crystal & symmetry & method & result \\
\hline
Bi$_2$Ge$_5$As$_2$Te$_{11}$ & R3m & r2SCAN+rVV10 & mean atomic volume 28.8 Å^3/atom \\
Ra$_2$FeO$_4$ & C2/m & DFT (r2SCAN) & mass per unit volume 7.36 g/cm3; ΔE vs. competing phases 41 meV atom⁻¹; cohesive energy (E$_{coh}$) 5.01 eV/atom \\